Computed values

r2SCAN meta-GGA run on Sc3Fe2Co7 [#166] finished: mean Bader charge on scandium atoms = 1.53 e, mean Bader charge on iron atoms = -0.12 e, mean Bader charge on cobalt atoms = -0.62 e
r2SCAN meta-GGA run on YPdAuIn [#216] finished: shear modulus = 20.6 GPa, tensile modulus = 58.0 GPa, Poisson's ratio = 0.41, calculated density = 10.5 g/cc, bulk modulus under hydrostatic loading = 107 GPa, universal anisotropy index A^U = 0.03
r2SCAN meta-GGA run on PtAu2 [I4/mmm] finished: CIELAB lightness L* = 82, CIELAB a* = 2, CIELAB b* (+ yellow, − blue) = 5, chroma C* = 5
r2SCAN meta-GGA run on Na5Tm4Si4O16F [#82] finished: elastic constant C11 = 200 GPa, elastic constant C12 = 90.4 GPa, elastic constant C13 = 76.4 GPa, elastic constant C33 = 239 GPa, elastic constant C44 = 57.9 GPa, elastic constant C66 = 54.7 GPa
r²SCAN+rVV10 run on Eu2H2IBr [#99] finished: CBM effective mass = 0.61 m₀
r2SCAN meta-GGA run on CoCr2Se4 [Fd-3m] finished: spontaneous magnetization = 0.25 T
r2SCAN meta-GGA run on Ac3UO6Cl3 [P63/m] finished: calculated direct band gap with SOC = 1.70 eV
r2SCAN meta-GGA run on FeCo8 [#139] finished: Vzz at the Fe nucleus = 0.18 ×10²¹ V/m², asymmetry parameter of the electric field gradient at Fe = 0.00
r²SCAN+U run on NiCrTeO6 [#163] finished: average volume per atom = 10.6 A^3/atom
r2SCAN meta-GGA run on Au5ZnIn [#63] finished: gold 5d occupation number per atom = 9.7, occupied Au 5d band center relative to the Fermi level = -4.71 eV, zinc 3d occupation number per atom = 10, occupied Zn 3d band center relative to the Fermi level = -7.77 eV, indium 5s occupation number per atom = 1.4, occupied In 5s band center relative to the Fermi level = -6.01 eV
r²SCAN+U run on K3Co2F7 [C2] finished: elastic constant C46 = -1.3 GPa
r²SCAN+U run on Mn2FeF8 [#121] finished: Mn local moment = 3.77 Bohr magnetons, Fe local moment = -3.97 Bohr magnetons
r2SCAN meta-GGA run on La2Cu3Ga5 [#115] finished: reflectance at a wavelength of 450 nm = 50 %, reflectance at a wavelength of 550 nm = 53 %, reflectance at a wavelength of 633 nm = 54 %, reflectance at a wavelength of 650 nm = 53 %
r2SCAN meta-GGA run on Sr2Pd2ZnGa [#72] finished: wavelength of the reflectance dip = 430 nm, reflectivity at the dip wavelength = 47 %
r2SCAN meta-GGA run on K2ThMo3O12 [#15] finished: potassium 3p occupation number per atom = 6.0, barycentre of the filled part of the K 3p band referenced to the valence band edge Ev = -11.25 eV, thorium 6d occupation number per atom = 1.3, barycentre of the filled part of the Th 6d band referenced to the valence band edge Ev = -3.65 eV, thorium 5f occupation number per atom = 0.6, barycentre of the filled part of the Th 5f band referenced to the valence band edge Ev = -2.43 eV
r2SCAN meta-GGA run on TiMnGe [#189] finished: heat of formation = -0.58 eV atom⁻¹